| Compound | Space group | Functional | Remark | Enthalpy of mixing ΔH_mix from the P3m1 end members InGaP2 and InAlP2 [meV/atom] |
|---|---|---|---|---|
| In4AlGa3P8 | P3m1 | RPBE | doubtful: it includes the strain energy of another functional's geometry | -0.426 |
| In2AlGaP4 | Cm | MACE-MPA-0 (machine-learned potential) | - | 1.112 |